First-principles data

We ran r2SCAN on H diffusion along the coincidence interface of Ru(0001) with β-Si3N4(0001) (near-coincidence 25:3 cell, rotated through 30°, Si3N4 layer under 2.6% and 2.6% in-plane strain) (remark: this method missed its lab check; an idealized interface) and found that its segregation energy from its most stable site in bulk Ru (negative if bound) is -0.71 eV. We ran r2SCAN+rVV10 on Pca2₁ ZrO2 with 3.12% Be on cation sites, compensated by vacancies on 1.56% of O sites (film constrained in plane to the (111) net of the polar phase, biaxially strained by 0%, own lowest-energy orientation, alloy modeled by one Zr31BeO63 SQS) (remark: not checked against measurements) and found that its shortest edge of the pseudocubic cell is 5.065 Å, its middle edge of the pseudocubic cell is 5.074 Å and its longest edge of the pseudocubic cell is 5.275 Å. When the reaction Si2H6* → 2 SiH3* on Ru/Si-terminated CsCl-type RuSi(110) precovered with 7.2 Cl per nm² (0.97 nm² cell) is calculated with harmonic transition-state theory on rev-vdW-DF2 (remark: this method missed its lab check on clean surfaces' barriers; the surface itself rearranges; the layer rearranges into a higher form than its reference, and a lower one may exist; any barrier to entering the layer is left out), the log10 of the reaction probability per collision from the gas (300 °C, if the layer doesn't block it) is 0.0. We ran r2SCAN molecular dynamics on the recoil ejection of Mo from the surface of initially bare Mo(110), then modified (added N: 4.8 per nm²) (kick along the outward normal to the Mo atom, which has 10 Mo-Mo and 2 Mo-N bonds to the surface and lies 0.94 Å below the highest atom, 0.84 nm² cell at 0 K, one trajectory after a recoil of 10.45 eV) and found that its magnetic moment within the Mo's atomic spheres (at 109.38 fs) is 4.17 μB, its magnetic moment within the Mo's atomic spheres (at 140.26 fs) is 4.43 μB, its magnetic moment within the Mo's atomic spheres (at 182.36 fs) is 4.49 μB and its magnetic moment within the Mo's atomic spheres (at 241.31 fs) is 4.55 μB. We ran r2SCAN+rVV10 on the band of the torsion of CH3 bonded to N (mixed with the motion of the slab's own bonds; 3 modes per cell) at the reacting site after the step HfCp(NMe2)3 → Hf(C5H5)(NMe2)2* + NMe2* on bare p(2x2) Si(100) slab with buckled Si–Si dimers (1.2 nm² supercell) (remark: not checked against measurements; the product may have lower forms; less sure, as it couples to atoms that were held) and found that its infrared intensity (per cell, field normal to the surface) is 1.0 km/mol. We ran r2SCAN+rVV10//rev-vdW-DF2 on the reaction Al(N(CH3)2)(acac)* → Al(N(CH3)2)* + acac* on Al/Cu-terminated η2-CuAl(001) (axes b < c < a) (acac: acetylacetonate) (remark: the same calculation in rev-vdW-DF2 missed its lab check) and found that its activation barrier from the adsorbed reactant is 2.11 eV. We ran HSE06-D3(BJ)//r2SCAN+rVV10 with a ωB97M-V cluster correction on the etch step (*Ge)(*Si)GeCl2 + Cl(g) → (*Si)GeCl3 + *Ge• (Cl• breaking the Ge-Ge back bond; once the site has reacted with 1 Cl2) on Si0.5Ge0.5(100)-(2×1) slab with every dimer atom bonded to a single Cl (at a site where one Ge atom starts bonded to Cl at 2.18, Cl at 2.27, Si at 2.44, Ge at 2.53 Å, 1.22 nm² cell) (remark: r2SCAN+rVV10 missed its lab check on barriers; includes the strain of a crowded layer; one random arrangement of the alloy; semilocal DFT tends to lower or remove radicals' barriers; the saddle may be that of another motion) and found that its activation barrier (from the adsorbed state) is 0.10 eV and its reverse barrier is 1.94 eV. When the Be-Zr pair (BeGa–ZrGa) in beta-gallia (charge +1, spin 1/2, on the Ga site with 4 O at a mean 1.84 Å and the Ga site with 6 O at a mean 2.00 Å, about C1 symmetry, nucleus: Ga with 6 O at 1.91 to 2.11 Å, 2.11 Å from the atom with the most spin) is calculated with PBEsol on HSE06 geometries, the quadrupole coupling eQVzz/h of ⁶⁹Ga is 18.4 MHz and the net spin on the atom (in its Voronoi cell) is -0.006 electrons. When the reaction SiHCl3* → SiHCl2* + Cl* on Si-terminated Mo3Si(110) precovered with 3.7 N(CH3)2 per nm² (1.35 nm² cell) is calculated with optB88-vdW//rev-vdW-DF2 (remark: not checked against measurements; the layer rearranges into a higher form than its reference, and a lower one may exist; the search may have missed a lower arrangement of the layer), the reaction energy (each species adsorbed separately) is -0.84 eV. When Al(CH3CH(CH2)CH3)F on the Al-terminated Ni2Al3(10-11) surface is calculated with rev-vdW-DF2, the net Bader charge on the adsorbate is -0.52 e, the work function change on adsorption (one adsorbate per 1.21 nm²) is 0.02 eV and the highest harmonic wavenumber of the adsorbate is 3000 cm-1. We ran r2SCAN on diffusion of the pair of substitutional Mo and a vacancy on Al sites along the coincidence interface of Al3Sc(111) with O-terminated α-quartz SiO2(0001) (matched at 3:4 surface cells, rotated by 30°, SiO2 strained by 1.7% and 1.7%) (remark: this method missed its lab check; an idealized interface; a lower structure may exist) and found that its segregation energy from the same defect in bulk Al3Sc (negative if bound) is -2.13 eV. When the band of the Si-N stretch of NH2 bonded to Si (mixed with the motion of the slab's own bonds; one mode per cell) at the reacting site before the step N-H* + SiCl4 → N-SiCl3* + HCl on β-phase Si3N4 (0001) surface with areal densities of 6.0 NH2/nm² and 6.0 NH/nm² (1.5 nm² supercell) is calculated with PBEsol (remark: such values missed their lab check in r2SCAN+rVV10), the harmonic wavenumber is 821 cm-1.